First-principles data

α-germanium
functional: PET-OMAD-S (machine-learned potential)
arithmetic mean of the Voigt and Reuss shear moduli: 39.44 GPa
VRH Young's modulus: 97.97 GPa
c11: 101.6 GPa
c12: 44.11 GPa
c44: 48.73 GPa
isotropic Poisson ratio (VRH): 0.242
measured: shear modulus = 54.5 GPa (isotropic aggregate from single-crystal data), Young's modulus = 130.3 GPa (cubic, 298 K), C11 = 129 GPa (diamond), C12 = 48.23 GPa (single crystal, 298 K), C44 = 68.3 GPa (single crystal, 300 K), Poisson's ratio = 0.278 (close to -s12/s11, cube-axis value)

cubic Ni₃PtN (Pm3̄m, cubic)
functional: HSE06
average volume per atom: 11 Å³/atom

tetragonal ordered HfSb₀.₅As₀.₅Bi (P4mm, tetragonal)
functional: PBEsol
Γ-point frequency of the computational cell's topmost phonon branch: 181.6 cm⁻¹
enthalpy of mixing ΔH_mix from the P4/nmm end members HfAsBi and HfSbBi: 29.84 meV per atom

orthorhombic ordered Sn₀.₅Ge₀.₂₅Si₀.₂₅ (Pmm2, orthorhombic), under uniaxial strain of -2.25% in the [010] direction
functional: r²SCAN
average volume per atom: 28 Å³/atom